Computed values

Q: What does r²SCAN give for a 2D slab of WMoSe4?
A: The VBM depth below vacuum is 5.40 eV.

Q: What does LAK give for In substituting for Sn (next to 1 Au and 5 Cu) in AuCu3Sn4 in Cmce (12.5% In)?
A: The DOS near E_F (about ±0.4 eV) is 0.271 states/eV per atom.

Q: What does GGA-PBEsol give for a PbMg5(10-10) slab in P-62m (19.3 Å thick)?
A: The surface formation energy is 0.83 J m⁻².

Task: estimate the PBE+D3(BJ) result for a 2D slab of SnTiSe4 in P2/m (2 layers thick).
Answer: E_vac − E_F 5.68 eV

Q: What does r2SCAN+D3(BJ) give for SnSSe in C2/m?
A: The lattice parameter a is 13.77 Å, the cell length b is 3.747 Å, the c is 6.472 Å, the theoretical density is 5.156 g/cm³, the average nearest-neighbor distance is 2.614 Å and the lattice parameter β (conventional cell) is 117.6 °.

Q: What does r²SCAN give for the point defect Bi_Te in rock-salt BaTe (1 out of 16)?
A: The lattice parameter a is 7.073 Å, the average bond length at the dopant site (6 nearest neighbors) is 3.574 Å and the relative change in mean atomic volume is 0.364 %.

Task: estimate the GGA-PBE result for the point defect Cl_N in Hf2CN in P4/mmm (1 out of 8).
Answer: DOS near E_F (about ±0.4 eV) 0.233 states/eV per atom

Task: estimate the PET-OMat-S (machine-learned potential) result for Cd8TeS3Se4 in R3m.
Answer: Voigt–Reuss–Hill shear modulus 14.82 GPa, Hill Young's modulus E_H 40.09 GPa, elastic constant C11 69.98 GPa, elastic constant C12 35.47 GPa, elastic constant C13 30.94 GPa and elastic constant C33 73.61 GPa

Q: What does LDA give for the point defect Se_I in KCsHI in P4mm (1 out of 8)?
A: The lattice parameter a is 4.527 Å, the c is 7.411 Å, the average bond length at the dopant site (6 nearest neighbors) is 3.217 Å and the relative change in mean atomic volume is -2.187 %.

Q: What does MACE-MPA-0 (machine-learned potential) give for an AlInCTe(11-20) slab in R3m (5.3 Å thick)?
A: The surface formation energy is 0.56 J m⁻².

Task: estimate the HSE06@PBE result for CdHg2Zn2Te5 in Cm.
Answer: computed E_gap 1.17 eV

Task: estimate the GGA-PBE result for Ga3Al3As2P4 in Cm (remark: doubtful: it includes the strain energy of another functional's geometry).
Answer: heat of formation -0.48 eV/atom

Q: What does GGA-PBE give for Pt3Ti3Ge2Si in I-4m2?
A: The bulk modulus K is 156 GPa.

Task: estimate the GGA-PBEsol result for a fct PtCo(110) slab (7.5 Å thick).
Answer: E_vac − E_F 5.20 eV

Task: estimate the PET-OMAD-S (machine-learned potential) result for NaK2Sb in P6_3mc.
Answer: highest zone-center phonon frequency of the computed cell 168.5 cm⁻¹

Q: What does RPBE+D3 give for a β-BeO(001) slab (4.0 Å thick) (remark: doubtful: it includes the strain energy of another functional's geometry)?
A: The surface formation energy is 2.51 J m⁻².

Task: estimate the SevenNet-0 (machine-learned potential) result for BiSbScFeO6 in R3.
Answer: bulk modulus K 52 GPa

Task: estimate the PET-OMAD-S (machine-learned potential) result for the (100) surface of Mg2SnSiN4 in I-4 (7.1 Å film).
Answer: surface formation energy 2.90 J m⁻²

Task: estimate the GGA-PBE result for a WHfC(11-20) slab in P3m1 (4.7 Å thick).
Answer: average nearest-neighbor distance 2.101 Å, film thickness measured between the outermost atomic centers 3.169 Å and shortest interatomic distance 2.017 Å

Q: What does GGA-PBEsol give for an In5P3Sb2(11-20) slab in R3m (4.3 Å thick)?
A: The electron affinity (EA) is 3.71 eV.

Task: estimate the GGA-PBEsol result for Al4Ga2InScP8 in Pm.
Answer: heat of formation -0.50 eV/atom

Q: What does LDA give for the (100) surface of Ir2NiSi6 in Immm (7.8 Å film)?
A: The surface formation energy is 1.66 J m⁻².

Q: What does mBJ give for a neutral O interstitial in Na2Be3S4 in P-6m2 (27-atom cell)?
A: The computed largest E_g near the Fermi energy is 3.419 eV and the computed E_LUMO − E_HOMO is 3.419 eV.

Task: estimate the GGA-PBE result for a CuPt-ordered Ga2AsSb(11-20) slab in R3m (6.3 Å thick).
Answer: surface formation energy 0.49 J m⁻²

Task: estimate the HSE06@PBE result for a TaAlO4(100) slab in C2/m (5.8 Å thick).
Answer: electron affinity (EA) 2.59 eV

Q: What does LDA give for TiP2O7 in P2_1 (remark: doubtful: it includes the strain energy of another functional's geometry)?
A: The heat of formation is -2.71 eV/atom.

Task: estimate the MACE-MPA-0 (machine-learned potential) result for Ni2Ru2PdPtSi3 in Amm2.
Answer: bulk modulus K 203 GPa

When bulk BN (cubic, F-43m) is measured, the band gap is 6.4 eV.
Task: estimate the non-SCC DFTB+LJ (tight binding) result for the (110) surface of BN in F-43m (19.1 Å film).
Answer: computed E_gap 3.63 eV

Task: estimate the r²SCAN result for the point defect B_C (site 2 of 3) in Zr8C3N5 in Cm (1 out of 9).
Answer: DOS near E_F (about ±0.4 eV) 0.270 states/eV per atom

Q: What does GGA-PBEsol give for the neutral point defect V_Ga in GaIn3N3As in P3m1 (supercell size: 32 atoms, reference: pure elements) (remark: doubtful)?
A: The formation energy is 2.98 eV.

Q: What does r²SCAN give for the neutral point defect V_Sb (next to 3 Ga and 1 In) in GaIn2SbAs2 in P3m1 (calculated in a cell of 36 atoms) (remark: doubtful)?
A: The total spin moment per cell is 1 μ_B.

Task: estimate the GGA-PBEsol result for the point defect Fe_Mo in Mo2WTa in Fm-3m (1 out of 16).
Answer: lattice parameter a 6.317 Å, average bond length at the dopant site (8 nearest neighbors) 2.714 Å and relative change in mean atomic volume -0.882 %